Simulation summary

1. Cs₂Hg₂UBr₆ (#12): r2SCAN+rVV10 electron mass (at 15° from the normal to the bc plane) 17 m_e, electron mass (along b) 18 m_e
2. V₆Mo₅Sb (#71): r2SCAN volume 14.7 Å³ per atom
3. Sr2MgPt4Si3 (P-4m2): r2SCAN (remark: metallic, and in good metals electrons carry most of the heat) bulk over shear modulus 3.81, longitudinal sound speed 4.09 km/s, transverse sound speed 1.80 km/s, mean sound speed 2.04 km/s, Debye temperature 228 K, minimum lattice thermal conductivity 0.60 W/(m K)
4. Pb₂PdUS₅ (#36): r2SCAN largest spin moment within a sphere 1.27 μB, mean spin splitting in the top 1 eV of filled states 0.009 eV, mean spin splitting in the bottom 1 eV of empty states 0.002 eV, best other order less best altermagnet 0.7 meV per magnetic atom
5. AgInSn (Ima2): r2SCAN nearest neighbours (Ag–Ag) 2.90 Å, nearest neighbours (Ag–In) 2.96 Å, nearest neighbours (Ag–Sn) 2.98 Å
6. KGa₃ (#119): r2SCAN hole mass (in the ab plane) 0.17 m_e, hole mass (along c) 1.6 m_e
7. TbWB4 (Pbam): r2SCAN (remark: 4f levels left out) calculated band gap 0.25 eV
8. TlCuHfTe₂Se (#63): r2SCAN+rVV10 mean Bader basin volume (Tl) 28.4 Å³, mean Bader basin volume (Cu) 14.2 Å³, mean Bader basin volume (Hf) 14.4 Å³, mean Bader basin volume (Te) 35.8 Å³, mean Bader basin volume (Se) 26.9 Å³